Computed values

crystal & system & method & remark & initial-state gallium 1s core-electron binding energy minus its mean value in the film without defects [eV] & Ga 1s BE shift (initial state only, same atom, defective minus pristine) [eV] \\
\hline
amorphous InGaZnO4 of low density (4.75 g/cm³) & Ga atom (bonded to 4 O; 3.14 Å from the defect) at interstitial H (charge -1; as H on metal; nearest metals In at 1.8 Å, Ga at 2.7 Å, Zn at 2.8 Å, Ga at 3.1 Å and In at 3.3 Å) & DFT-r2SCAN & not checked against measurements; a learned potential made the glass; usually not the lowest form at this charge; without the cell's charged background, about 0.2 eV higher per unit of positive charge; with the core hole its sign may differ & 0.21 & -0.17 \\